{"compound": "SiO2/Si(110)", "system": "Si atom (bonded to 4 Si at 2.35 to 2.37 Å; 3.3 Å from the defect's centre; 4.6 Å into the Si from the interface) at interstitial H (charge +1; 1.4 Å into the Si from the interface) in a stack", "method": "HSE06", "remark": "one small model of the interface", "intrinsic-atomic-orbital (IAO) charge of Si (ground state) [e]": -0.01}